Calculated properties

1. GeSi11C12 (210) surface (Pm): r2SCAN meta-GGA specific surface energy 2.69 J/m²
2. smirnite (Bi2O2(TeO3)): r2SCAN+rVV10 with the gap of HSE06, with independent particles thin-film extinction coefficient (k) at λ = 248 nm 0.63, film n at 248 nm 2.99
3. Ag2AuGe2Si3P6 (010) surface (Cm): r2SCAN meta-GGA E_vac − E_F 4.64 eV
4. TiCu3Al (Cmcm): r2SCAN meta-GGA signed spin polarisation of the current (majority +, minority −) 0.00 %, lowest intraband plasma frequency over all polarization directions 3.64 eV, maximum plasma frequency over all directions 4.31 eV, product of bulk resistivity and electron mean free path 14.4 10⁻¹⁶ Ω m², (ρλ)_min (best transport axis) 12.8 10⁻¹⁶ Ω m², worst-axis ρλ product 16.6 10⁻¹⁶ Ω m²
5. Li6BeCl8 (F-43m), temperature: 300: Boltzmann equation in PET-MAD, on a structure that the potential relaxed and DFT didn't direction-averaged lattice thermal conductivity at room temperature from the phonon BTE with a machine-learning interatomic potential 1.16 W/m-K, phonon thermal conductivity in the direction of highest conductivity at room temperature from Boltzmann transport calculations with an ML potential 1.16 W/m-K, MLIP-BTE phonon thermal conductivity at room temperature, minimised over all directions 1.16 W/m-K, max-to-min anisotropy ratio of the phonon thermal conductivity at room temperature from BTE calculations with a machine-learned force field 1.00, isotopically pure mean κ_L at room temperature (MLIP, BTE) 1.18 W/m-K, average phonon linewidth as a percentage of frequency at room temperature from a BTE calculation with a machine learning potential (MLP) 6.40 %
6. ZrTiRu2Ir2Al2 (P-4m2): HSE06 hybrid DFT magnetic moment per atom 0.00 μ_B/atom
7. Hf3Ta7C6 (Pm): r2SCAN, intrinsic part, bands filled at 300 K σ_SH (r2SCAN) -1182 ħ/e S/cm, collinear spin Hall conductivity from r2SCAN with spins parallel to the spin current 129 ħ/e S/cm
8. BeScAlTiO6 (Pna21): r2SCAN meta-GGA lattice thermal conductivity along the a axis at room temperature from the Boltzmann transport equation with r2SCAN 3.24 W/m-K, r2SCAN lattice thermal conductivity κ_L in the b direction at room temperature from the phonon Boltzmann equation 1.81 W/m-K, c-axis phonon thermal conductivity κ_ph at room temperature (Boltzmann transport equation, r²SCAN meta-GGA) 2.20 W/m-K, r2SCAN BTE mean free path Λ_50 at 50% thermal conductivity accumulation at room temperature 5.6 nm, Tr(κ_L)/3 of the isotopically pure material at room temperature (BTE, r2SCAN functional) 2.43 W/m-K, four-phonon scattering rate of heat-carrying phonons normalized to their total rate at room temperature (Boltzmann equation, r2SCAN functional) 10.2 %
9. KNaCl2 (10-17) surface (R-3m): r2SCAN+rVV10 specific surface energy 0.34 J/m²
10. Y2ThGe4Si8O4 (R-3m): r2SCAN meta-GGA average volume per atom 18.8 A^3/atom
11. Ga3AlN4 (10-10) surface (P6_3mc): r2SCAN meta-GGA specific surface energy 1.89 J/m²
12. MgCdS2 (I-42d): ensemble Monte Carlo (on r2SCAN's valleys corrected by HSE06) electron drift velocity reduction from E_peak to 2E_peak 34 %, electron peak velocity v_peak 1.82 10⁷ cm/s, field required for 90% of maximum electron velocity 92 kV/cm, μ_e along the field (Monte Carlo) 280 cm²/Vs, electron peak-velocity field 120 kV/cm, average carrier energy for electrons under a 100 kV/cm applied field 0.247 eV
13. D03 Fe3Co (Fm-3m): r2SCAN meta-GGA bulk modulus B_0 202 GPa
14. K3PtAu3 (Cmcm): r2SCAN+rVV10 calculated E_gap 0.00 eV
15. ThTe2S (150) surface (Cmcm): r2SCAN+rVV10 (remark: perhaps lowered by a distortion) specific surface energy 0.25 J/m²
16. pyrochlore Dy2Sn2O7: r2SCAN, without spin-orbit coupling, averaged at 300 K average hole effective mass 1.85 m₀
17. LiZnInAsP (Pmm2): r2SCAN meta-GGA bulk modulus B_0 64 GPa
18. CaHg2O2 (R-3m): r2SCAN meta-GGA calculated minimum vertical gap between the valence and conduction bands 1.98 eV
19. Sc6ZrN7 (C2/m): r2SCAN meta-GGA bulk modulus B_0 221 GPa
20. Cu2HfO3 (Pmmn): r2SCAN+U+rVV10 (remark: without LO-TO splitting) top zone-centre optical mode 703 cm-1
21. scheelite-type LiBiF4: r2SCAN meta-GGA clamped-ion dielectric permittivity ε(∞) 2.77, frequency of the lowest Γ-point optical mode 95 cm-1, maximum zone-center phonon frequency with LO-TO splitting 551 cm-1
22. Cs2ICl5 (P21/m): r2SCAN meta-GGA rigidity modulus 4 GPa, elastic modulus (E) 10 GPa
23. rhombohedral Bi2Te3 (R-3m), temperature: 300, bands: hse06, carriers: holes, doping: 19: r2SCAN's bands fitted to HSE06's (with spin-orbit coupling) E_g of the adopted band structure in HSE06 with spin-orbit interaction 0.09 eV
24. quartz-type GeO2: r2SCAN meta-GGA density 4.26 g/cc, decomposition energy ΔE_d (compound minus competing phases) 58 meV atom⁻¹, E_coh per atom 4.95 eV/atom [experimental value: density 4.23 g/cm³ (hexagonal, 298 K), cohesive energy 4.9094 eV per atom (hexagonal, 0 K)]